When an O atom (neighbours Zn at 2.00 Å (which has 4 O), In at 2.10 Å (5 O), In at 2.11 Å (6 O), Zn at 2.13 Å (4 O); 2.59 Å from the defect) at an O vacancy (charge 0; the missing O was bonded to 2 In and 2 Zn; nearest metals In at 1.4 Å, Zn at 2.2 Å, Zn at 2.6 Å, Zn at 2.6 Å and In at 2.7 Å) in amorphous InGaZnO_x (In/Ga/Zn molar ratio 5/1/6) is calculated with r2SCAN ΔSCF (remark: not checked against measurements; a learned potential made the glass), the XPS chemical shift ΔEb of the O 1s level relative to its mean in the defect-free film is 0.29 eV.
When the reaction Si-O + NH3 → Si-NH2 + H-O of one molecule with one Si-O bond in normal-density amorphous SiO2 generated by bond switching (at one typical 1.61 Å bond of the attacked SiO4 unit, leaving O shared by 2 Si with a bond angle of 146°, transition-state values) is calculated with r2SCAN+rVV10 (remark: the glass is a bond-switching model), the q_Bader(attacked Si) is 3.22 e, the net Bader charge on the departing O is -1.50 e, the QTAIM charge of the molecule's N atom is -1.54 e and the net Bader charge on the transferring H is 0.60 e.
When randomly placed interstitial H atoms in Al (Fm-3m) (12.0 per 100 lattice sites, atoms at rest, averaged over directions) is calculated with PBEsol + Kubo-Greenwood (remark: not checked against measurements), the ρ0 is 7.5 micro-ohm cm and the specific residual resistivity of the defects ρ0/c is 0.62 μΩ cm per % of sites.
We ran PBE0-D3(BJ)/SMD//B3LYP-D4 on aqueous Si–N cleavage of the Si(NH2)2F-NHSiH3 cluster model of SiN_x with water as the reactant and H3PO4 as the promoter (plus 3 explicit H2O, etchant conc. 1 M, proceeding associatively on a path other than the lowest found) (remark: this method missed its lab check; ωB97M-V's Si-N barriers are far below those from measured etch rates) and found that its ΔG‡ at 25 °C (maximum rise in G from the reactants or any prior minimum) is 95.2 kJ mol⁻¹.
We ran scalar-relativistic r2SCAN on an isolated pair of neutral Ge and Sr atoms (lowest electronic state found, relative to the separate atoms) (remark: not checked against measurements) and found that its interaction energy ΔE_int at 2.2 Å is 0.495 eV, its interaction energy ΔE_int at 2.4 Å is -0.691 eV and its interaction energy ΔE_int at 2.6 Å is -1.480 eV.
We ran rev-vdW-DF2 on Si(nPr)Cl3 adsorbed on bare TiN(100) (coverage 0.86 per nm², intact) (remark: at best metastable, as a reacted form is lower in r2SCAN+rVV10; a bond of the surface opens) and found that its shortest bond length between an Cl atom of the adsorbate and an Ti atom of the surface is 2.50 angstrom.
We ran HSE06 on wurtzite AlN doped with 41.7% In on the cation sites (fully relaxed, single Al28In20N48 SQS) and found that its ε⊥(0) relative to c at fixed strain is 9.20 and its static dielectric constant parallel to c at constant strain, ε∥^S is 10.49.
When a Pb_Si center in diamond cubic Si (Fd-3m) (electrically neutral) is calculated with HSE06 (partly with r2SCAN force constants) + T-matrix and Boltzmann transport (remark: the same calculation in r2SCAN missed its lab check; rough, as it's largely extrapolated to long waves), the κ_lat(300 K) at a defect concentration of 1×10²¹ cm⁻³ is 17.1 W/mK.
We ran LAK on r2SCAN geometries on an O atom (neighbours Ga at 1.92 Å (which has 4 O), In at 2.04 Å (5 O), In at 2.08 Å (4 O); 2.49 Å from the defect) at an O vacancy holding one H (charge -1; as H on metal; the missing O was bonded to 1 In, 1 Ga and 2 Zn; nearest metals Zn at 1.7 Å, Ga at 2.0 Å, Zn at 2.3 Å, In at 2.5 Å and Zn at 3.2 Å) in amorphous InGaZnO4 with a low mass density of 4.75 g cm⁻³ (remark: such values missed their lab check; a learned potential made the glass; it may ionize in a larger cell; metals trap two of the electrons, and in HSE06 such forms are almost never as stable as charge +1) and found that its ¹⁷O quadrupole coupling C_Q (eQV_zz/h) is 4.85 MHz and its electric field gradient asymmetry parameter is 0.15.
When an O vacancy in amorphous In-Ga-Zn oxide (In:Ga:Zn = 5:1:3) (168-atom sample no. 6) is calculated with HSE06 + transition-state theory with r2SCAN prefactors (remark: a learned potential made the glass; not checked against measurements), the activation energy Ea for diffusion of the defect with charge +2 between 100 and 400 °C is 1.30 eV and the lg(D0 / cm² s⁻¹), charge state +2, Arrhenius fit over 100–400 °C is 0.1.
When the reaction N-H* + Ru(EtCp)(NC4H4) → N-Ru(EtCp)* + pyrrole (Ru(EtCp)(NC4H4) = (ethylcyclopentadienyl)(pyrrolyl)ruthenium) at a full inhibitor layer of acetic acid (bound by AcOH + NH2* → C2H3O2* + NH3; 4.3 per nm²) on amorphous Si3N4 film surface with NH2 and NH site densities of 4.3 and 4.3 nm⁻², respectively (supercell area 1.16 nm², p_gas = 10 Pa) is calculated with transition-state theory on r2SCAN+rVV10 (remark: not checked against measurements; its edge-sharing tetrahedra may be unusually reactive; one patch of a glass that a learned potential made; the slab has a lower form; with estimated vibrations), the Arrhenius activation energy at 250 °C, relative to the adsorbed state is 2.11 eV, the log10 of the forward prefactor in s⁻¹ at 250 °C, with the adsorbed state as the initial state is 12.2, the base-10 logarithm of the unimolecular rate constant from the adsorbed state in s⁻¹ at 250 °C is -8.1, the log10 kr (reverse reaction, kr in s⁻¹) at 250 °C is 7.9, the Arrhenius-form activation energy for release of the gaseous product from the surface at 250 °C is 1.05 eV and the base-10 logarithm of the Arrhenius A factor for release of the gaseous product from the surface, in s⁻¹, at 250 °C is 18.7.
When the short-circuited Pt/KNbO3/Pt heterostructure (tetragonal P4mm film, all layers (001)-oriented) (17 cation planes thick, ending in KO, fcc Pt strained to fit the film, abrupt single-domain model) is calculated with PBEsol with a finer k-mesh on r2SCAN+rVV10 geometries (remark: the same calculation in HSE06 missed its lab check; a band edge may be pinned at the Fermi level), the electron Schottky barrier height with polarization pointing away from the interface is 0.96 eV, the electron Schottky barrier height with polarization pointing toward the interface is 0.20 eV, the hole barrier height for polarization directed away from the interface is 0.58 eV and the hole Schottky barrier height with polarization pointing toward the interface is 1.35 eV.